Calculated properties

MgTiF₆ (space group Fm3̄m), in the MgZrF₆ lattice; r²SCAN; calculated electronic band gap 4.90 eV
ordered YHf₀.₇₅Zr₀.₂₅As (space group C2/m); GGA-PBEsol; DOS near E_F (about ±0.4 eV) 0.814 states/eV per atom; polycrystalline shear modulus in the Voigt-Reuss-Hill approximation 57.81 GPa; Hill Young's modulus E_H 145.8 GPa; Poisson's ratio (Voigt–Reuss–Hill average) 0.261; polycrystalline longitudinal sound velocity 4.618 km s⁻¹; shear sound speed (polycrystalline) 2.627 km s⁻¹
MnNi₂O₆ (space group P3̄1m); GGA-PBEsol; conduction-band effective mass 1.14 m0
Cu2CdSiSe4 (space group I-42m); PBEsol+U+SOC; direction-averaged hole mass m_h (harmonic mean) 0.224 m0
Cu2Al2SeS3 (space group C2); GGA-PBEsol; cell volume per atom 18.8 Å³/atom
Cu₂CdSnTe₃S (space group Cm); GGA-PBEsol; polycrystalline shear modulus in the Voigt-Reuss-Hill approximation 20.74 GPa; Hill Young's modulus E_H 55.34 GPa; highest phonon frequency at q = 0 for the cell used in the calculation 287.4 cm-1; mixing energy relative to Cu₂CdSnTe₄ and Cu₂CdSnS₄ in the I4̄2m structure 16.63 meV per atom; Poisson's ratio (Voigt–Reuss–Hill average) 0.334; polycrystalline longitudinal sound velocity 3.744 km s⁻¹
ordered CdS₀.₅Se₀.₅ (space group R3m), +3% (0001) biaxial strain; r²SCAN; cell volume per atom 28.0 Å³/atom
BiSb₃O₈ (space group C2); GGA-PBEsol; frequency of the lowest Γ-point optical mode (negative values denote imaginary frequencies) 58.63 cm-1; mean clamped-ion dielectric constant 5.564; polarization-averaged long-wavelength refractive index 2.359
Heusler NbRu2Ga (space group Fm-3m); r²SCAN; cell volume per atom 14.6 Å³/atom
SrAlInSnO6 (space group R3); GGA-PBEsol; static dielectric constant ε_0 12.5
Ga₃Al₃TeSe₂S₃ (space group P31m), -2% (0001) biaxial strain; rVV10; frequency of the lowest Γ-point optical mode (negative values denote imaginary frequencies) 64.45 cm-1
Zr₃S₂Se₄ (space group P3̄m1); rVV10; calculated electronic band gap 0.33 eV
Pt₄Au (space group C2/m); EAM (force field); frequency of the lowest Γ-point optical mode (negative values denote imaginary frequencies) 33.65 cm-1
FeCoPd₂P₂ (space group P4̄m2); optB88-vdW; calculated electronic band gap 0.00 eV
TaNb₂Mo₅ (space group I4/mmm), (001)-plane biaxial strain: -1.5%, cell clamped out of plane; HSE12+SOC; DOS near E_F (about ±0.2 eV) 0.405 states/eV per atom; energy relative to the unstrained structure 14.37 meV per atom; direction-averaged in-plane stress σ_ip (positive for tension) -9.921 GPa
GdFClI (space group R3m); rVV10; formation energy from the elements -2.85 eV atom⁻¹